Ga2N (#166) was studied in GFN1-xTB (tight binding), where its minimum optical phonon frequency ω_min at the Γ point (imaginary modes negative) equals 38.29 1/cm.

Ca2PtGaO6 (#148) was studied in r²SCAN, where its atomic volume equals 11.3 A^3/atom.

Sc2InAlN4 (#156) was studied in GGA-PBEsol (remark: without LO-TO splitting), where its highest phonon wavenumber at q = 0 (without LO–TO splitting) equals 720 1/cm.

ordered Mg0.75Cd1.25C (#215) was studied in r²SCAN (remark: doubtful: the cell and its end members may not have kept one structure), where its mixing energy relative to Mg2C and Cd2C in the Fm-3m structure equals -16.49 meV/atom.

WRuCu2 (#38) was studied in PET-OMat-S (machine-learned potential), where its minimum optical phonon frequency ω_min at the Γ point (imaginary modes negative) equals 86.14 1/cm.

Au2SbSn (#6) was studied in GGA-PBEsol, where its E_f equals -0.12 eV atom⁻¹.

Within MS0, BaMg3La2 (P4/mmm) is found to have an atomic volume of 34.0 A^3/atom.

Within rVV10, SnVS3Se (#156) is found to have a net magnetic moment μ of 0.09 μB/atom.

LaYGaIn (#216) was studied in OFR2, where its theoretical energy band gap equals 0.00 eV.

TiSe2I2 (#12) was studied in PET-OMat-S+D3(BJ) (machine-learned potential), where its E_f equals -0.85 eV atom⁻¹.

Within r2SCAN+D3(BJ)-ATM, NiAs-type MgTe (P63/mmc) (+1.5% biaxial strain in the (0001) plane) is found to have a minimum optical phonon frequency ω_min at the Γ point (imaginary modes negative) of 93.98 1/cm, a direction-averaged optical dielectric constant of 7.608, a directionally averaged long-wavelength refractive index of 2.758 and an optical birefringence (extraordinary minus ordinary) of -0.004.

Within RPA@r2SCAN, MoZn2Al (#123) is found to have an E_f of -0.09 eV atom⁻¹.

Within PBE0, Cu2NiSiO4 (#10) (+1.6% uniaxial strain parallel to [001]) is found to have a highest spin moment of any atom of 1.712 μB, a strain energy per atom of 2.220 meV/atom and a stress along the uniaxial loading direction (positive for tension) of 4.498 GPa.

Within EAM (force field), TaPt (#63) ((010) in-plane biaxial strain of -1.5%) is found to have an atomic volume of 16.8 A^3/atom.

Within r²SCAN, TiNbMoCu (#216) ((001) in-plane biaxial strain of -0.5%) is found to have an atomic volume of 15.5 A^3/atom.

Within r2SCAN+rVV10, Ba2MnO2Cl2 (#139) (remark: not the ground state) is found to have a net magnetic moment μ of 0.71 μB/atom.

Sr2Mg2SiGe (#26) was studied in MACE-MPA-0 (machine-learned potential), where its E_f equals -0.48 eV atom⁻¹.

Within vdW-DF, Sn5C (P3m1) is found to have a DOS within ~0.2 eV of E_F of 0.299 states/eV per atom.

ZnGeTeO6 (#149) was studied in GGA-PBEsol, where its directionally averaged hole effective mass (harmonic mean) equals 3.114 m_0, its G_Hill equals 60.57 GPa, its E_VRH equals 159.5 GPa, its elastic modulus C11 equals 308.9 GPa and its elastic modulus C12 equals 147.7 GPa.

ordered Sc0.5Ga0.5N (#166) (at 5 GPa) was studied in DFT-LDA, where its theoretical minimum direct band gap equals 2.775 eV.

Zr2GaC (#166) was studied in DFT-LDA, where its DOS within ~0.2 eV of E_F equals 0.359 states/eV per atom and its Fermi velocity averaged over the Fermi surface equals 4.934 10⁵ m/s.

Within N12, AuAlS2 (#122) is found to have an E_f of -0.48 eV atom⁻¹.

CsVTe2 (C2/c) was studied in r2SCAN+rVV10, where its atomic volume equals 39.2 A^3/atom.

Within DD-RSH-CAM, LiTiRhGe (F-43m) is found to have a theoretical energy band gap of 1.73 eV.